Li4SiCPN3 (space group Amm2) by DFT-r2SCAN (remark: doubtful) => hole mass (harmonic mean over directions) 0.907 m_e
Mo4SSe7 (space group #8), atomically thin sheet, 2L by rev-vdW-DF2 => hole mass (harmonic mean over directions) 1.487 m_e